Hf replacing Si in 4H-carborundum (neutral defect on a quasi-cubic Si site of the 4H lattice) was studied in HSE06 (partly with r²SCAN force constants) + T-matrix (remark: not checked against measurements; from a small supercell, whose images affect the defect strongly), where its lowest resonant phonon-scattering frequency (sharp or broad, from the scattering phase shifts) equals 3.2 THz.
Within PBEsol (partly with r²SCAN force constants) + T-matrix, Be replacing Ga in IGZO (space group R3m) (modeled as ordered, charge state q = -1) (remark: not checked against measurements; the defect's scattering is probably a little low; a charged defect's resonance can depend on the cell's size; the real, disordered material conducts heat much less well) is found to have a lowest resonant phonon-scattering frequency (sharp or broad, from the scattering phase shifts) of 3.7 THz.
Within HSE06 (partly with r²SCAN force constants) + T-matrix, interstitial Mn in zinc-blende GaAs (space group F-43m) (charge +2, 5 unpaired electrons) (remark: not checked against measurements; the defect's scattering is probably a little low; a charged defect's resonance can depend on the cell's size; leaves out scattering by the defect's spin or reorientation) is found to have a lowest resonant phonon-scattering frequency (sharp or broad, from the scattering phase shifts) of 3.6 THz.
Within r²SCAN + T-matrix, interstitial Ni in C (space group Fd-3m) (neutral) (remark: not checked against measurements) is found to have a lowest resonant phonon-scattering frequency (sharp or broad, from the scattering phase shifts) of 3.0 THz.
Within PBEsol (partly with r²SCAN force constants) + T-matrix, interstitial Co in zinc-blende BP (space group F-43m) (charge +1, 2 unpaired electrons) (remark: not checked against measurements; leaves out scattering by the defect's spin or reorientation; from a small supercell, whose images affect the defect strongly) is found to have a lowest resonant phonon-scattering frequency (sharp or broad, from the scattering phase shifts) of 5.3 THz.
The Au interstitial in alpha-germanium (q = +1) was studied in HSE06 (partly with r²SCAN force constants) + T-matrix (remark: not checked against measurements; rough, as an atom is too loosely held to be harmonic), where its lowest resonant phonon-scattering frequency (sharp or broad, from the scattering phase shifts) equals 0.83 THz.
The B interstitial in wurtzite gallium(III) nitride (space group P6₃mc) (q = +3) was studied in r²SCAN + T-matrix (remark: not checked against measurements; the defect's scattering is probably a little low; a charged defect's resonance can depend on the cell's size), where its lowest resonant phonon-scattering frequency (sharp or broad, from the scattering phase shifts) equals 2.3 THz.
The Zn interstitial in zincblende gallium(III) phosphide (q = +2) was studied in r²SCAN + T-matrix (remark: not checked against measurements; the defect's scattering is probably a little low; a charged defect's resonance can depend on the cell's size), where its lowest resonant phonon-scattering frequency (sharp or broad, from the scattering phase shifts) equals 4.0 THz.
Vanadium replacing Al in 2H-aluminium nitride (neutral defect with 2 unpaired electrons) was studied in PBEsol (partly with r²SCAN force constants) + T-matrix (remark: not checked against measurements; leaves out scattering by the defect's spin or reorientation), where its lowest resonant phonon-scattering frequency (sharp or broad, from the scattering phase shifts) equals 4.2 THz.
Within HSE06 (partly with r²SCAN force constants) + T-matrix, As replacing N in β-trisilicon tetranitride (6h site of nitrogen, -2 charge state, off-site relaxed As) (remark: not checked against measurements; the defect's scattering is probably a little low; a charged defect's resonance can depend on the cell's size; this method makes the pure crystal's conductivity far too high) is found to have a lowest resonant phonon-scattering frequency (sharp or broad, from the scattering phase shifts) of 3.4 THz.
Within r²SCAN + T-matrix, Ca replacing In in cubic indium sesquioxide (In site with C2 symmetry, charge state -1) (remark: not checked against measurements; the defect's scattering is probably a little low; a charged defect's resonance can depend on the cell's size) is found to have a lowest resonant phonon-scattering frequency (sharp or broad, from the scattering phase shifts) of 4.8 THz.
P replacing B in boron nitride (space group F4̄3m) (q = +1, 1 unpaired spin) was studied in PBEsol (partly with r²SCAN force constants) + T-matrix (remark: not checked against measurements; the defect's scattering is probably a little low; a charged defect's resonance can depend on the cell's size; leaves out scattering by the defect's spin or reorientation), where its lowest resonant phonon-scattering frequency (sharp or broad, from the scattering phase shifts) equals 11 THz.
Pt replacing Si in zincblende Ge₀.₅Si₀.₅ (ordered approximant, zero net defect charge) was studied in PBEsol (partly with r²SCAN force constants) + T-matrix (remark: not checked against measurements; rough, as its electronic state depends on the k-points; the real, disordered material conducts heat much less well; rough, as an atom is too loosely held to be harmonic; the force constants are rough), where its lowest resonant phonon-scattering frequency (sharp or broad, from the scattering phase shifts) equals 0.20 THz.
Si on Hf's site in monoclinic HfO2 (space group P21/c) (charge -2) was studied in HSE06 (partly with r²SCAN force constants) + T-matrix (remark: not checked against measurements; the defect's scattering is probably a little low; a charged defect's resonance can depend on the cell's size; the host's anharmonic force constants fit less well than usual), where its lowest resonant phonon-scattering frequency (sharp or broad, from the scattering phase shifts) equals 4.4 THz.
V_O in wurtzite beryllia (space group P6₃mc) (q = +2) was studied in PBEsol (partly with r²SCAN force constants) + T-matrix (remark: not checked against measurements; the defect's scattering is probably a little low; a charged defect's resonance can depend on the cell's size; a lower structure may have been missed; this charge state may not be the stable one), where its lowest resonant phonon-scattering frequency (sharp or broad, from the scattering phase shifts) equals 6.8 THz.
Within r²SCAN + T-matrix, the Ru interstitial in diamond cubic elemental silicon (neutral defect with 2 unpaired electrons) (remark: not checked against measurements; leaves out scattering by the defect's spin or reorientation) is found to have a lowest resonant phonon-scattering frequency (sharp or broad, from the scattering phase shifts) of 3.2 THz.